Computed values

an O vacancy near the interface of orthorhombic Hf0.5Zr0.5O2(100) on amorphous Al2O3, 5.9 Å into the orthorhombic Hf0.5Zr0.5O2 from interface 1, at a site bonded to 1 Hf + 2 Zr | DFT-HSE06 (remark: one site in one model; this method missed its lab check) | one third of the trace of the 91Zr hyperfine tensor A, atom with the most spin, charge state -1: 36.2 MHz
interstitial H near the interface of amorphous ZrO2 on amorphous Al2O3, 0.3 Å into the amorphous Al2O3 from interface 2, bonded to 1 O at charge +1, bonded to 2 Zr at charge -1 | DFT-HSE06 (remark: one site in one model; the H stays a proton, with its electrons on the stack's own atoms; this method missed its lab check) | one third of the trace of the 91Zr hyperfine tensor A, atom with the most spin, charge state 0: -31.9 MHz